Lattice thermal conductivity at 300 K, by material and method

### Mg2SiO4 (Pnma)
| source | value | notes |
|---|---|---|
| Boltzmann equation in PET-MAD, on a structure that the potential relaxed and DFT didn't, by the Boltzmann equation in a learned potential | 9.91 W/(m K) | calculated |
| measured | 5.1 W/(m K) | thermal conductivity, forsterite, average value |
| measured | 3.3 W/(m K) | thermal conductivity, forsterite, ceramic |
| measured | 3.336 W/(m K) | thermal conductivity, forsterite, ceramic |

### epsilon-FeSi (P213)
| source | value | notes |
|---|---|---|
| DFT (r2SCAN) | 27.61 W/(m K) | calculated |
| PET-MAD-S 1.6 (machine-learned potential) | 16.65 W/(m K) | calculated |
| Boltzmann equation in PBEsol | 23.44 W/(m K) | calculated |
| PET-OMAD-S (machine-learned potential) | 15.44 W/(m K) | calculated |
| DFT (PBEsol) | 23.46 W/(m K) | calculated |
| measured | 10.13 W/(m K) | thermal conductivity, 293 K |

### β-Al2TiO5 (Cmcm)
| source | value | notes |
|---|---|---|
| DFT (r2SCAN) | 12.87 W/(m K) | calculated |
| DFT (PBEsol) | 13.21 W/(m K) | calculated |
| PET-MAD-S 1.6+D3(BJ) (machine-learned potential) | 14.22 W/(m K) | calculated |
| Boltzmann equation in the hybrid HSE06, by the Boltzmann equation in HSE06 | 11.43 W/(m K) | calculated |
| Boltzmann equation in r²SCAN+U | 12.4 W/(m K) | calculated |
| measured | 2 W/(m K) | thermal conductivity, orthorhombic, ceramic, 293 K |

### alpha-Ti
| source | value | notes |
|---|---|---|
| DFT (r2SCAN) | 16 W/(m K) | calculated |
| measured | 21.9 W/(m K) | thermal conductivity, hcp |

### ferroelectric LiTaO3 (R3c)
| source | value | notes |
|---|---|---|
| DFT (r2SCAN) | 6.7 W/(m K) | calculated |
| PET-OMat-S+D3(BJ) (machine-learned potential) | 7.376 W/(m K) | calculated |
| DFT (PBEsol) | 6.111 W/(m K) | calculated |
| Boltzmann equation in r²SCAN | 6.71 W/(m K) | calculated |
| Boltzmann equation in the hybrid HSE06, by the Boltzmann equation in HSE06 | 5.96 W/(m K) | calculated |
| measured | 4.2 W/(m K) | thermal conductivity, single crystal |
| measured | 4.4 W/(m K) | thermal conductivity, 298 K |

### Fe3Si (Fm-3m)
| source | value | notes |
|---|---|---|
| DFT (r2SCAN) | 12 W/(m K) | calculated |
| measured | 16.9 W/(m K) | thermal conductivity, 293 K |

### AlB2-type MnB2 (P6/mmm)
| source | value | notes |
|---|---|---|
| DFT (r2SCAN) | 80 W/(m K) | calculated |
| measured | 10.2 W/(m K) | thermal conductivity |

### cubic BaF2 (Fm-3m)
| source | value | notes |
|---|---|---|
| Boltzmann equation in r²SCAN | 7.97 W/(m K) | calculated |
| DFT (r2SCAN) | 8.163 W/(m K) | calculated |
| Boltzmann equation in the hybrid HSE06, by the Boltzmann equation in HSE06 | 5.27 W/(m K) | calculated |
| DFT (PBEsol) | 6.682 W/(m K) | calculated |
| PET-OMAD-S+D3(BJ) (machine-learned potential) | 7.139 W/(m K) | calculated |
| measured | 0.109 W/(cm K), or 10.9 W/(m K) | thermal conductivity, single crystal, 305 K |
| measured | 11.7 W/(m K) | thermal conductivity, cubic, 286 K |

### Tl2Te3 (C2/c)
| source | value | notes |
|---|---|---|
| Slack's formula on r²SCAN's elastic constants | 0.4 W/(m K) | calculated |
| measured | 0.5 W/(m K) | thermal conductivity, polycrystal, lattice part, hot-pressed, approximate |

### Sr3Y(BO3)3 (R-3)
| source | value | notes |
|---|---|---|
| DFT (r2SCAN) | 1.1 W/(m K) | calculated |
| measured | 1.4 W/(m K) | thermal conductivity, undoped host |

### huntite-type YAl3(BO3)4
| source | value | notes |
|---|---|---|
| DFT (r2SCAN) | 10 W/(m K) | calculated |
| Boltzmann equation in PBEsol | 9 W/(m K) | calculated |
| Boltzmann equation in PET-MAD, on a structure that the potential relaxed and DFT didn't, by the Boltzmann equation in a learned potential | 8.79 W/(m K) | calculated |
| measured | 11.591 W/(m K) | thermal conductivity, single crystal, along c |
| measured | 11.891 W/(m K) | thermal conductivity, single crystal, along a |

### alpha-Al2O3
| source | value | notes |
|---|---|---|
| Boltzmann equation in r²SCAN | 35.85 W/(m K) | calculated |
| DFT (r2SCAN) | 36 W/(m K) | calculated |
| Boltzmann equation in PET-MAD, on a structure that the potential relaxed and DFT didn't, by the Boltzmann equation in a learned potential | 31.28 W/(m K) | calculated |
| Boltzmann equation in r²SCAN+rVV10 | 37.89 W/(m K) | calculated |
| Boltzmann equation in the hybrid HSE06, by the Boltzmann equation in HSE06 | 35.72 W/(m K) | calculated |
| measured | 30 W/(m K) | thermal conductivity, sapphire (α), 300 K |
| measured | 0.29 W/(cm K), or 29 W/(m K) | thermal conductivity, ceramic, sintered |

### MgGa2O4 (Fd-3m)
| source | value | notes |
|---|---|---|
| Boltzmann equation in PET-MAD, on a structure that the potential relaxed and DFT didn't, by the Boltzmann equation in a learned potential | 20.77 W/(m K) | calculated |
| measured | 16.26 W/(m K) | thermal conductivity, spinel, single crystal, 298 K |

### Be3Al2Si6O18 beryl
| source | value | notes |
|---|---|---|
| DFT (r2SCAN) | 16 W/(m K) | calculated |
| Boltzmann equation in r²SCAN | 16.47 W/(m K) | calculated |
| measured | 8.4 W/(m K) | thermal conductivity, beryl, 273 K, mineral |
| measured | 6.4 W/(m K) | thermal conductivity, beryl |

### rock-salt TaC (Fm-3m)
| source | value | notes |
|---|---|---|
| DFT (r2SCAN) | 150 W/(m K) | calculated |
| measured | 22.2 W/(m K) | thermal conductivity, cubic |
| measured | 22 W/(m K) | thermal conductivity, fcc |
| measured | 22.19 W/(m K) | thermal conductivity, NaCl type, ceramic, 293 K |
| measured | 23 W/(m K) | thermal conductivity, fcc |

### α-quartz SiO2 (P3221)
| source | value | notes |
|---|---|---|
| PET-OMat-S+D3(BJ) (machine-learned potential) | 7.313 W/(m K) | calculated |
| DFT (r2SCAN) | 6.904 W/(m K) | calculated |
| Boltzmann equation in the hybrid HSE06, by the Boltzmann equation in HSE06 | 4.74 W/(m K) | calculated |
| DFT (PBEsol) | 5.184 W/(m K) | calculated |
| PET-OMat-S (machine-learned potential) | 5.615 W/(m K) | calculated |
| measured | 7.6 W/(m K) | thermal conductivity, low-quartz, 298 K, average over crystal directions |